Calculations on Ca2CoSi [Fmm2] with r2SCAN+rVV10 yield an average QTAIM charge of Ca of 1.03 e, an average QTAIM charge of Co of -1.28 e and an average QTAIM charge of Si of -0.78 e.